First-principles data

r²SCAN+rVV10 run on rhombohedral Sb2Te3 (R-3m), Ni on Sb's site finished: net atomic charge of Ni from Bader analysis, defect charge state -1 = 0.45 e, net atomic charge of Ni from Bader analysis, defect charge state -3 = -0.04 e